DFT results

formula  space group  theory  result
wurtz-stannite Ag2ZnSiS4  -  optB88-vdW  hole eff. mass (directional harmonic avg.) 0.998 mₑ
MgZnW2N4  Imm2  r²SCAN  hole eff. mass (directional harmonic avg.) 0.505 mₑ; E_mix (ref. MgWN2 and ZnWN2, both P63/mmc) -2.796 meV per atom
Rb2PdO2  Immm  MS0  hole eff. mass (directional harmonic avg.) 1.757 mₑ
Na4Ag2SbBi  Amm2  LDA  hole eff. mass (directional harmonic avg.) 0.319 mₑ